DFT results

Within hybrid DFT (HSE06), O-site N near the a-Al$_2$O$_3$/a-InGaZn$_4$O$_7$ interface (0.3 Å into the amorphous Al2O3 from interface 1, at a site bonded to 1 Al + 1 Ga + 2 Zn) (remark: one site in one model; the glass itself may hold the carrier; includes a wider rearrangement of the stack; not converged with the cell's size; an unsure charge correction; this method missed its lab check) is found to have an ε(+5/+4) − E$_{VBM}$, a-InGaZn$_4$O$_7$ of 0.83 eV, a (+5/+4) charge transition level below the CBM of amorphous InGaZn$_4$O$_7$ of 1.64 eV, an ε(+5/+4) − E$_{VBM}$, a-Al$_2$O$_3$ of 0.70 eV and a (+5/+4) charge transition level below the CBM of amorphous Al$_2$O$_3$ of 4.74 eV.
C on O's site with added H near the interface of amorphous HfO2 on amorphous InGaZn4O7 (6.2 Å into the amorphous InGaZn4O7 from interface 1) was studied in DFT (r2SCAN) (remark: one site in one model; one charge is only metastable; includes a wider rearrangement of the stack; an unsure charge correction; the same calculation in HSE06 missed its lab check), where its ε(+5/+4) − E$_{VBM}$, a-InGaZn$_4$O$_7$ equals 2.89 eV.